Within revTPSS, a neutral Te interstitial in CaMo6Te6 (P-6) (26-atom cell, from the pure elements) (remark: doubtful: it includes the strain energy of another functional's geometry) is found to have a formation energy of 1.72 eV.
Within GGA-PBEsol, neutral He$_\text{i}$ in AgF$_{6}$RbSi (P312) (relative to the pure elements, supercell of 27 atoms) is found to have a formation energy of 0.05 eV.
Neutral V$_\text{O}$ (1-fold site) in Cu$_{2}$O$_{5}$Ru (C2/m) (relative to the pure elements, supercell of 32 atoms) was studied in r²SCAN, where its formation energy equals 2.02 eV.
Neutral V$_\text{S}$ (site 2 of 4) in CdS$_{4}$Te$_{2}$Zn$_{5}$ (P3m1) (relative to the pure elements, supercell of 36 atoms) was studied in LDA (remark: doubtful: it includes the strain energy of another functional's geometry), where its formation energy equals 4.17 eV.
Neutral V$_\text{Ni}$ in B$_{2}$Mg$_{2}$NiRh$_{5}$ (P4/mbm) (relative to the pure elements, supercell of 40 atoms) was studied in LDA (remark: doubtful: it includes the strain energy of another functional's geometry), where its formation energy equals 1.46 eV.
Neutral S$_\text{i}$ in Mg$_{2}$S$_{5}$Zn$_{3}$ (Imm2) (relative to the pure elements, supercell of 30 atoms) was studied in r²SCAN, where its formation energy equals 1.72 eV.
Within HSE06, a neutral O vacancy (5-fold site) in Ba2YZrO6 (C2/m) (30-atom cell, from the pure elements) (remark: doubtful: it includes the strain energy of another functional's geometry) is found to have a formation energy of -1.72 eV.
Neutral B$_\text{i}$ in Cu$_{4}$Pd (C2/m) (palladium-rich, 30 atoms/cell) was studied in r2SCAN+D3(BJ)-ATM, where its formation energy equals 1.40 eV.
Within GGA-PBEsol, neutral Al$_\text{Ga}$ (6-fold site) in Al$_{2}$Ga$_{2}$InN$_{5}$ (I4mm) (relative to the pure elements, supercell of 50 atoms) is found to have a formation energy of -2.35 eV.
Within GGA-PBEsol, neutral V$_\text{Zn}$ in MgS$_{2}$Zn (I$\bar{4}$2d) (relative to the pure elements, supercell of 32 atoms) is found to have a formation energy of 4.68 eV.
Within r²SCAN, neutral Ga$_\text{Al}$ in Al$_{2}$Ga$_{3}$Sr$_{3}$ (P2$_{1}$/m) (relative to the pure elements, supercell of 32 atoms) is found to have a formation energy of -0.31 eV.
Within SCAN+rVV10, neutral C$_\text{i}$ in Rh$_{4}$SiSnZn$_{2}$ (P4/mmm) (relative to the pure elements, supercell of 32 atoms) (remark: doubtful: it includes the strain energy of another functional's geometry) is found to have a formation energy of 2.23 eV.
Neutral V$_\text{Si}$ (site 1 of 3) in CSi$_{9}$ (I$\bar{4}$) (silicon-rich, 30 atoms/cell) was studied in vdW-DF (remark: doubtful: it includes the strain energy of another functional's geometry), where its formation energy equals 2.52 eV.
Within GGA-PBEsol, neutral Sn$_\text{Pd}$ (site 2 of 2) in Pd$_{3}$Sn (I4/mmm) (palladium-rich, 32 atoms/cell) is found to have a formation energy of 3.12 eV.
Within HSE06, neutral Vac$_\text{Te}$ (site 3 of 4) in Mo$_{3}$Se$_{4}$Te$_{4}$V (P1) (relative to the pure elements, supercell of 24 atoms) (remark: doubtful: it includes the strain energy of another functional's geometry) is found to have a formation energy of 2.50 eV.
Neutral V$_\text{Hg}$ (site 1 of 3) in CdHg$_{3}$Se$_{5}$Zn (Imm2) (relative to the pure elements, supercell of 30 atoms) was studied in GGA-PBEsol, where its formation energy equals 2.21 eV.
A neutral Bi-on-Ag antisite (site 2 of 2) in MgAg6Bi (P-6m2) (24-atom cell, from the pure elements) was studied in HSE06 (remark: doubtful: it includes the strain energy of another functional's geometry), where its formation energy equals 0.49 eV.
Within GGA-PBEsol, neutral V$_\text{Rh}$ in Ge$_{2}$RhYZn (I$\bar{4}$m2) (relative to the pure elements, supercell of 25 atoms) is found to have a formation energy of 1.46 eV.
A neutral Zr-on-Hf antisite (site 2 of 6) in Hf6ZrNbN8 (Cm) (48-atom cell, from the pure elements) was studied in HSE06 (remark: doubtful: it includes the strain energy of another functional's geometry), where its formation energy equals -0.25 eV.
Neutral V$_\text{Cs}$ in CsRhSe$_{2}$ (P$\bar{3}$m1) (relative to the pure elements, supercell of 36 atoms) was studied in vdW-DF-cx (remark: doubtful: it includes the strain energy of another functional's geometry), where its formation energy equals 1.79 eV.
A neutral N interstitial in H2HgNCl (Pmma) (40-atom cell, from the pure elements) was studied in PBEsol+D3(BJ) (remark: doubtful: it includes the strain energy of another functional's geometry), where its formation energy equals 1.71 eV.
Neutral Mo$_\text{Ir}$ in Ir$_{3}$Mo$_{2}$Rh$_{3}$ (P$\bar{6}$m2) (relative to the pure elements, supercell of 24 atoms) was studied in HSE06 (remark: doubtful: it includes the strain energy of another functional's geometry), where its formation energy equals 0.12 eV.
A neutral Sc-on-Zn antisite (site 4 of 4) in Mg3ScZn8 (P3m1) (36-atom cell, from the pure elements) was studied in GGA-PBEsol, where its formation energy equals 0.54 eV.
Neutral V$_\text{S}$ (site 6 of 6) in CdS$_{3}$Zn$_{2}$ (Cm) (relative to the pure elements, supercell of 36 atoms) was studied in BEEF-vdW (remark: doubtful: it includes the strain energy of another functional's geometry), where its formation energy equals 1.54 eV.